crystal  system  theory  remark  result
gaseous Zn(NHtBu)2  name: bis(tert-butylamido)zinc  G0W0@ωB97X-D3(BJ)//ωB97X-D3(BJ)  not checked against measurements  binding energy of occupied level 20 (counted from the highest, with levels of like energy grouped) 18.1 eV; binding energy of occupied level 21 (counted from the highest, with levels of like energy grouped) 18.2 eV; binding energy of occupied level 22 (counted from the highest, with levels of like energy grouped) 22.2 eV; binding energy of occupied level 23 (counted from the highest, with levels of like energy grouped) 23.6 eV; binding energy of occupied level 24 (counted from the highest, with levels of like energy grouped) 26.8 eV
gaseous TMCTS  name: 2,4,6,8-tetramethylcyclotetrasiloxane  G0W0@ωB97X-D3(BJ)//ωB97X-D3(BJ)  not checked against measurements  binding energy of occupied level 20 (counted from the highest, with levels of like energy grouped) 22.7 eV; binding energy of occupied level 21 (counted from the highest, with levels of like energy grouped) 30.0 eV; binding energy of occupied level 22 (counted from the highest, with levels of like energy grouped) 30.6 eV; binding energy of occupied level 23 (counted from the highest, with levels of like energy grouped) 31.3 eV
gaseous SbMe2(NiPr2)  name: (diisopropylamido)dimethylantimony  G0W0@ωB97X-D3(BJ)//ωB97X-D3(BJ)  not checked against measurements  binding energy of occupied level 20 (counted from the highest, with levels of like energy grouped) 27.3 eV
gaseous AlMe2(NiPr2)  name: (diisopropylamido)dimethylaluminium  G0W0@ωB97X-D3(BJ)//ωB97X-D3(BJ)  not checked against measurements  binding energy of occupied level 20 (counted from the highest, with levels of like energy grouped) 24.8 eV; binding energy of occupied level 21 (counted from the highest, with levels of like energy grouped) 27.3 eV
gaseous Sn(MeCp)2  name: bis(methylcyclopentadienyl)tin  G0W0@ωB97X-D3(BJ)//ωB97X-D3(BJ)  not checked against measurements  binding energy of occupied level 20 (counted from the highest, with levels of like energy grouped) 26.4 eV
gaseous Zn(Me-amd)2  name: bis(N,N'-dimethylacetamidinato)zinc  G0W0@ωB97X-D3(BJ)//ωB97X-D3(BJ)  not checked against measurements  binding energy of occupied level 20 (counted from the highest, with levels of like energy grouped) 20.9 eV; binding energy of occupied level 21 (counted from the highest, with levels of like energy grouped) 22.6 eV; binding energy of occupied level 22 (counted from the highest, with levels of like energy grouped) 23.4 eV; binding energy of occupied level 23 (counted from the highest, with levels of like energy grouped) 26.1 eV; binding energy of occupied level 24 (counted from the highest, with levels of like energy grouped) 28.6 eV